{"formula": "SrCa5Se6(010) surface", "sg": "C2/m, no. 12", "case": "6.3 Å slab", "xc": "r²SCAN", "γ_surf [J/m2]": 0.98}